crystal  space group  system  functional  calculated minimum direct band gap [eV]
Sr2Bi2O7  Imma, no. 74  biaxially strained by -1% in the (010) plane  r2SCAN meta-GGA  1.062